First-principles data

Task: estimate the PBE result for WVO4 (space group Pmn21) (+1.5% biaxial strain in the (010) plane).
Answer: volume 11.0 A^3/atom

Q: What does SevenNet-0 (machine-learned potential) give for ordered GaP0.25As0.75 (space group Amm2)?
A: The formation energy is -0.37 eV atom⁻¹.